First-principles data

Q: What does r²SCAN+SOC give for BaCa3Sr2 (P4/mmm)?
A: The formation energy is 0.0 eV/atom.

Q: What does r²SCAN give for the (010) Al2La3Sn2 surface (Immm) (9.1 Å film)?
A: The computed band gap is 0.0 eV.

Q: What does HSE give for manganese at the tantalum position (site 3 of 3) in C6HfTa5 (C2/m) (1 in 15)?
A: The substitution energy is 2.8 eV.

Q: What does HSE give for Pd substituting for Ir (14-fold site) in Mg2Ir5ZnB2 (P4/mbm) (1 in 20)?
A: The density of states within about 0.4 eV of the Fermi level is 0.229 states/eV per atom.

Task: estimate the r²SCAN result for Ni9SbTi2 (P4/mmm).
Answer: density of states within about 0.4 eV of the Fermi level 0.472 states/eV per atom

Task: estimate the r²SCAN result for the (100) inverse perovskite GeOSr3 surface (Pnma) (10.6 Å film).
Answer: electron affinity 1.7 eV

Task: estimate the HSE result for the (11-20) BaF6Re surface (R-3m) (7.5 Å film).
Answer: electron affinity 3.1 eV

Task: estimate the HSE result for cobalt at the iron position (10-fold site) in B2Fe6Si (Immm) (1 in 24) (remark: doubtful: it includes the strain energy of another functional's geometry).
Answer: substitution energy -0.1 eV

Task: estimate the HSE result for the (11-20) surface of Cs3RbK2Sb2 (P3m1) (6.1 Å film).
Answer: computed smallest direct gap 0.474 eV

Q: What does GGA-PBEsol give for C4Si3W (Cm)?
A: The density of states within about 0.2 eV of the Fermi level is 0.334 states/eV per atom.

Q: What does vdW-DF3-opt2 give for mercury at the gallium position (site 2 of 2) in Ga3V (I4/mmm) (1 in 27) (remark: doubtful: it includes the strain energy of another functional's geometry)?
A: The substitution energy is 1.0 eV.

Q: What does PET-OMat-S (machine-learned potential) give for As6Ba3Ir3NiRu2 (F222)?
A: The volume is 22 Å³/atom.

Q: What does rev-vdW-DF2 give for the neutral copper vacancy in Al2CuTi (P1) (36-atom cell)?
A: The density of states within about 0.4 eV of the Fermi level is 0.674 states/eV per atom.

Q: What does vdW-DF-C09 give for the (11-20) AgAu2GaSc4 surface (R-3m) (11.9 Å film)?
A: The work function is 3.4 eV.

Task: estimate the HSE12 result for the neutral oxygen vacancy (5-fold site) in Ca6O8V (I4/mmm) (30-atom cell).
Answer: net spin moment of the cell 4 μB and largest spin moment on one atom 1.646 μB

Q: What does r²SCAN give for Y2Sc6Sb7As (Imm2)?
A: The formation energy is -1.2 eV/atom.